DFT results

α-cristobalite SiO2(101) with 4.9 single silanols per nm², band of the symmetric O-C stretch of CH bonded to two O (mixed with the bend of CH bonded to two O; one mode per cell) at the reacting site after the step O-HfCl3* + HCOOH → O-HfCl2(O2CH)* + HCl (earlier: HfCl4 binds at O-H and loses Cl as HCl), 1.6 nm² cell / DFT-PBEsol (remark: another conformer than in r2SCAN+rVV10; the product may have lower forms) / mean length of the stretching bonds: 1.277 Å